a-In–Ga–Zn–O with cation ratio In:Ga:Zn = 1:1:4, Zn atom (bonded to 4 O; 2.46 Å from the defect) at interstitial H (charge -1; as H on metal; nearest metals Zn at 1.6 Å, Zn at 2.0 Å, Zn at 2.5 Å, Zn at 2.7 Å and Zn at 3.1 Å) by r²SCAN (remark: not checked against measurements; a learned potential made the glass; usually not the lowest form at this charge; without the cell's charged background, about 0.2 eV higher per unit of positive charge; with the core hole its sign may differ) -> initial-state Zn 1s core-level shift (CLS) from the mean Zn binding energy in the defect-free film -0.01 eV, initial-state Zn 1s core-level binding energy shift relative to the same atom in the defect-free structure -0.14 eV
gas-phase reaction MoOCl4 + SiH3OH → MoO(OSiH3)Cl3 + HCl, second reactant: a molecular model of a lone silanol, in its smallest model; surface modeled: silica by ωB97X-D3(BJ) -> r(Mo–O) for the bond formed in the first product 1.83 Å, MBO(Mo–O) for the new bond in the first product 1.05, Hirshfeld partial charge on the Mo atom of the first product 0.88 e, length of the new hydrogen–chlorine bond in the second reaction product 1.28 Å, second-product Mayer bond order for the newly created H–Cl bond 0.99
the gas-phase dissociative ionization e⁻ + SiHF2Cl → SiHFCl⁺ + F + 2 e⁻ by r²SCAN-D4//ωB97X-D3(BJ) (remark: not checked against measurements) -> reaction threshold energy from thermochemistry at 0 K 14.84 eV
gas-phase dissociative ionization e⁻ + Rh(C5Me5)(cod) → Rh(cod) + C5Me5⁺ + 2 e⁻, cod: 1,5-cyclooctadiene by PBE0-D3(BJ)//ωB97X-D3(BJ) (remark: not checked against measurements) -> reaction threshold energy from thermochemistry at 0 K 10.53 eV
Cu [Fm-3m], Si-C pair (Si on Cu's site and interstitial C), 108-site supercell, 3.29 Å apart, sharing 3 host neighbours, C beside 6 Cu by r²SCAN -> closest C-Cu contact 1.89 Å
wurtzite CoO(0001) with 5.7 bridging OH per nm² (a model of cobalt's native oxide), tricarbonyl(trimethylenemethane)ruthenium adsorbed on a full inhibitor layer of acetic acid (bound by AcOH + OH* → C2H3O2* + H2O; 5.7 per nm²), 1.40 nm² cell, gas at 10 Pa by transition-state theory on rev-vdW-DF2//r²SCAN+rVV10 (remark: not checked against measurements; this method nearly closes the oxide's gap; with estimated vibrations) -> base-10 logarithm of the equilibrium fractional coverage of the intact adsorbate at 250 °C, without reactions -11.0
unimolecular decomposition of the free WF$_4$ cation to F + WF$_3$⁺ by ωB97M-V//ωB97X-D3(BJ) (remark: not checked against measurements; a ground state's spin is unsure; spin-contaminated) -> dissociation energy at 0 K 4.82 eV
LuPdIn [P-62m] by r²SCAN (remark: not checked against measurements) -> open Fermi surface sheets as a percentage of total Fermi surface area 82 %, fraction of the total Fermi surface area in closed hole pockets 13 %, relative Fermi surface area of closed electron-like pockets 6 %